Simulation summary

TiNiSi4 (R-3m) (+1% uniaxial strain along [11-20]) was studied in r2SCAN, where its density of states within about 0.2 eV of the Fermi level equals 0.314 states/eV per atom. Within MACE-MPA-0 (machine-learned potential), Ti3Nb3C4 (P-3m1) is found to have a volume of 13 Å³/atom. When GaS (P63/mmc) is measured, the smallest direct gap is 2.8 eV (298 K, approximate one-photon absorption edge). β-GaS (P63/mmc) (started as P63/mmc) was studied in LDA (VWN), where its calculated smallest direct gap equals 1.405 eV. Within PBEsol+D3, a sheet of Al4TeSe2S (uniaxially strained in-plane by +4%, normal to a shortest lattice vector, remaining dimensions unchanged) is found to have a hole mass (harmonic mean over directions) of 0.235 m_e, an energy relative to the unstrained cell of 9.750 meV/atom and a uniaxial stress, positive in tension of 2.620 N/m. Within PBEsol, Mn2IrCo (C2/m) (+3% biaxial strain in the (001) plane) (remark: not the ground state) is found to have a volume of 12 Å³/atom. Within MACE-MPA-0 (machine-learned potential), spinel trichromium tetroxide (Fd-3m) (under 8 GPa pressure) is found to have a volume of 11 Å³/atom. Within r2SCAN, Bi2RuCoO6 (C2/m) (under 3 GPa pressure) is found to have a lattice constant a of 5.709 Å, a lattice constant b of 5.344 Å, a lattice constant c of 7.986 Å, a density of 9.187 g/cm³, a mean distance to the nearest neighbour of 2.009 Å and a mean distance from the Co site to its 6 nearest neighbours of 1.973 Å. Within PBE, InAuS3 (C2/c) (+2.4% biaxial strain in the (100) plane, other dimensions held) is found to have a hole mass (harmonic mean over directions) of 1.350 m_e, an energy relative to the unstrained cell of 5.495 meV/atom and a mean in-plane stress, positive in tension of 1.486 GPa. MgCd (Fd-3m) (fixed LiCd cell) was studied in r2SCAN, where its lowest optical phonon at the zone centre (negative if imaginary) equals 126.8 cm⁻¹. TiNbCN (P4/mmm) was studied in PBE+rVV10L, where its volume equals 11 Å³/atom. PtCu2 (C2/m) was studied in LDA, where its density of states within about 0.2 eV of the Fermi level equals 0.414 states/eV per atom. Within SCAN, V6SiAs (Pm-3) (-1.5% uniaxial strain parallel to [001]) is found to have a density of states within about 0.2 eV of the Fermi level of 0.960 states/eV per atom. Within PBE, RbMoIn2F6 (Fm-3m) is found to have a formation energy of -2.1 eV/atom. WMoSe4 (P-6m2) (ε_biax = +2.4% in the (0001) plane) was studied in PBE+D3(BJ), where its energy relative to the unstrained cell equals 15.03 meV/atom and its mean in-plane stress, positive in tension equals 4.982 GPa. Within PBEsol, TaNbO5 (P1) (P1 atomic arrangement with 67% mixed pairs) (remark: doubtful: the cells may differ in a second way, such as a distortion that only some of them made, so their differences needn't come from the stated change) is found to have a density of 6.069 g/cm³ and a mean distance to the nearest neighbour of 1.884 Å. chalcopyrite copper gallium selenide (I-42d) (ε_biax = -0.8% in the (001) plane) was studied in PBEsol, where its energy relative to the unstrained cell equals 0.778 meV/atom and its mean in-plane stress, positive in tension equals -0.692 GPa. Ba2ZrFeO6 (Fm-3m) was studied in PBE (remark: doubtful), where its density of states within about 0.2 eV of the Fermi level equals 0.403 states/eV per atom and its spin polarisation near the Fermi level equals -99.34 %. Within r2SCAN, CuIn2SnO6 (P-6m2) (under 20 GPa pressure) is found to have a volume of 11 Å³/atom. ZrHfO4 (P-4m2) was studied in PBE, where its electron effective mass equals 0.88 m_e. Within SevenNet-0+D3(BJ) (machine-learned potential), Zn5Se2Te3 (R3m) (ε_biax = +2% in the (10-10) plane) is found to have an energy relative to the unstrained cell of 4.651 meV/atom and a mean in-plane stress, positive in tension of 1.431 GPa. KAlNCl (R3m) was studied in vdW-DF-cx, where its volume equals 26 Å³/atom. Lu2ScAlO6 (I4/m) (at 8 GPa) was studied in PBE, where its calculated band gap equals 3.6 eV. Within LDA, AuSb4 (C2/c) is found to have a volume of 26 Å³/atom. vacancy-ordered double perovskite potassium hexabromoosmate(IV) was studied in MACE-MPA-0 (machine-learned potential), where its formation energy equals -1.1 eV/atom.